{"compound": "monoclinic HfO₂", "system": "Fe_Hf, spin magnetic moments of 5 and 4 μB in charge states -1 and -2, respectively", "method": "HSE06", "remark": "the host also self-traps holes; such barriers missed their lab check, and real ones can be far lower", "classical hole-capture energy barrier from the crossing of the configuration-coordinate curves, initial charge -2 [eV]": 2.01, "Marcus hole-capture barrier, q = -2 [eV]": 1.82}
{"compound": "Ni-doped Σ5 (001) twist grain boundary in fcc Rh", "system": "solute on the most highly compressed Rh site, 0.72 nm² of boundary per solute atom", "method": "r²SCAN", "remark": "this method missed its lab check", "solute segregation energy, referenced to a substitutional site in bulk Rh (negative values favour segregation) [eV]": -0.15}
{"compound": "the gas-phase dissociative electron attachment e⁻ + Ge(OEt)3 → Ge(OEt)2 + OEt⁻", "method": "B2GP-PLYP-D3(BJ)//ωB97X-D3(BJ)", "remark": "not checked against measurements", "0 K thermochemical threshold energy [eV]": -0.08}
{"compound": "Si(CH₃)₂(OH)(a) → Si(CH₃)(OH)(a) + CH₃(a) on the molybdenum (110) surface", "method": "RPBE//rev-vdW-DF2", "remark": "not checked against measurements", "surface reaction energy ΔE, each adsorbate in its own cell [eV]": -0.17}